Formula  Space group  Theory  Density of states within about 0.2 eV of the Fermi level [states/eV per atom]  Mean Fermi velocity [10⁵ m/s]
Pd1 V1  Pmma, orthorhombic  optPBE-vdW  1.323  2.610